Calculated properties

- film of HfO₂ on SiO₂-covered Si(001), O atom (bonded to 2 Si at 1.61 to 1.65 Å with an angle of 135°; 2.6 Å from the defect's centre; 0.6 Å into the Si from the Si/SiO2 interface at the channel's upper face) at interstitial O (charge 0; 1.4 Å into the amorphous SiO2 from the Si/SiO2 interface at the channel's upper face) in a stack: r2SCAN ΔSCF on HSE06 geometries (remark: atoms' shifts narrowly missed their lab check; one small model of the interface; atoms move off their sites) change in the same atom's O 1s binding energy on introducing the defect -0.68 eV
- polar Pca2₁ ZrO₂ with anion-site C at 3.12% and charge-compensating O vacancies at 3.12% of the O sites, mechanically free Zr₃₂C₂O₆₀ cell, single-domain switching, spacer layers turning polar and polar layers nonpolar: r2SCAN+rVV10 mean anion displacement relative to the cations 0.479 angstrom, effective charge per anion over the polarization reversal path -2.04 e
- Pt diffusion along the Si-terminated 3C-SiC(111)/Cu(111) coincidence interface, near-coincidence 13:9 cell, rotated through 13.9°, SiC layer under -1.4% and -1.4% in-plane strain: RPBE (remark: the same calculation in r2SCAN missed its lab check; an idealized interface) migration energy of the Pt–vacancy pair on Cu sites along [-101] 1.00 eV, migration energy of the Pt–vacancy pair on Cu sites along [1-21] 1.00 eV
- Q³ α-cristobalite SiO₂(101) surface (4.9 SiOH nm⁻²), band of the O-H stretch of weakly hydrogen-bonded OH bonded to Si (2 modes per cell) at the reacting site after the step O-H* + SiMe3(NMe2) → O-SiMe3* + HNMe2, in-plane cell area of 1.6 nm²: HSE06-D3(BJ) (remark: such values missed their lab check in r2SCAN+rVV10; the product may have lower forms) intensity-weighted average harmonic wavenumber 3843 cm⁻¹